Computed values

ordered Ge₀.₃₇₅Si₀.₆₂₅ (Cmm2) | r²SCAN | lowest optical phonon at the zone centre (negative if imaginary): 99.49 cm⁻¹
Tl₂LiBiCl₆ (P4/mmm), on the lattice of Cs2LiBiCl6 | PET-OMat-S (machine-learned potential) | lowest optical phonon at the zone centre (negative if imaginary): -112.7 cm⁻¹